Calculated properties

Q: What does r²SCAN give for Ta4NbV3W4Mo4 (Amm2)?
A: The ρ is 13.60 g/cm3, the average nearest-neighbour interatomic distance is 2.716 angstrom, the lattice constant a is 6.346 angstrom, the lattice parameter b is 6.338 angstrom, the unit-cell parameter c is 12.68 angstrom and the average bond length from Nb to its 8 closest atoms is 2.751 angstrom.

Task: estimate the r²SCAN result for BaMgIn3 (I-4m2).
Answer: ρ 5.697 g/cm3, average nearest-neighbour interatomic distance 3.080 angstrom and average bond length from Ba to its 16 closest atoms 3.842 angstrom

Q: What does GGA-PBEsol give for Ti2SiO6 (Cc)?
A: The ρ is 2.407 g/cm3, the average nearest-neighbour interatomic distance is 1.707 angstrom, the lattice constant a is 15.29 angstrom, the lattice parameter b is 5.275 angstrom, the unit-cell parameter c is 9.763 angstrom and the angle between the a and c axes of the conventional cell is 129.6 deg.

Task: estimate the r²SCAN result for Rh3Ru5 (P2/m).
Answer: ρ 12.39 g/cm3, average nearest-neighbour interatomic distance 2.669 angstrom, lattice constant a 4.654 angstrom, lattice parameter b 2.676 angstrom, unit-cell parameter c 8.899 angstrom and angle between the a and c axes of the conventional cell 100.1 deg

Task: estimate the GGA-PBEsol result for K3NaAg2SbBi (Pm).
Answer: ρ 4.442 g/cm3, average nearest-neighbour interatomic distance 3.089 angstrom, lattice constant a 6.395 angstrom, lattice parameter b 6.062 angstrom, unit-cell parameter c 6.793 angstrom and angle between the a and c axes of the conventional cell 102.9 deg

Task: estimate the r²SCAN result for Y6NiSiGe (P-6).
Answer: ρ 5.121 g/cm3, average nearest-neighbour interatomic distance 3.005 angstrom, lattice constant a 7.834 angstrom, unit-cell parameter c 4.227 angstrom, average bond length from Si to its 9 closest atoms 3.096 angstrom and average bond length from Ge to its 9 closest atoms 3.129 angstrom

Task: estimate the r²SCAN result for CaPb3Cu4As4F4 (I4mm).
Answer: ρ 7.539 g/cm3, average nearest-neighbour interatomic distance 2.407 angstrom, lattice constant a 5.548 angstrom, unit-cell parameter c 18.48 angstrom, average bond length from Ca to its 4 closest atoms 2.258 angstrom and average bond length from Pb to its 4 closest atoms 2.557 angstrom

Q: What does GGA-PBEsol give for ZnGa2S2TeSe (P1)?
A: The ρ is 4.767 g/cm3, the average nearest-neighbour interatomic distance is 2.379 angstrom, the lattice constant a is 5.491 angstrom, the lattice parameter b is 5.535 angstrom, the unit-cell parameter c is 6.566 angstrom and the average bond length from Te to its 3 closest atoms is 2.604 angstrom.

Task: estimate the GGA-PBEsol result for SnZr2STe4Se (Cm).
Answer: ρ 6.080 g/cm3, average nearest-neighbour interatomic distance 2.730 angstrom, lattice constant a 20.80 angstrom, lattice parameter b 3.766 angstrom, unit-cell parameter c 6.434 angstrom and angle between the a and c axes of the conventional cell 90.01 deg

Task: estimate the r²SCAN result for Ta3V3Nb (R-3).
Answer: ρ 11.66 g/cm3, average nearest-neighbour interatomic distance 2.706 angstrom, lattice constant a 11.91 angstrom, unit-cell parameter c 5.482 angstrom, average bond length from Ta to its 8 closest atoms 2.753 angstrom and average bond length from V to its 8 closest atoms 2.746 angstrom

Task: estimate the r²SCAN result for Ir2RhAl4 (P2/m).
Answer: ρ 9.578 g/cm3, average nearest-neighbour interatomic distance 2.512 angstrom, lattice constant a 7.161 angstrom, lattice parameter b 4.204 angstrom, unit-cell parameter c 7.288 angstrom and angle between the a and c axes of the conventional cell 109.8 deg

Task: estimate the r²SCAN result for Mn3Ir2Se8 (C2/m) (remark: not the ground state).
Answer: ρ 6.845 g/cm3, average nearest-neighbour interatomic distance 2.511 angstrom, lattice constant a 12.64 angstrom, lattice parameter b 7.351 angstrom, unit-cell parameter c 6.533 angstrom and angle between the a and c axes of the conventional cell 109.2 deg